Compound	Space group	System	Method	IP [eV]
CsSnF3(010) slab	Pnma, orthorhombic	t_film = 6.8 Å	DFT (r2SCAN)	4.6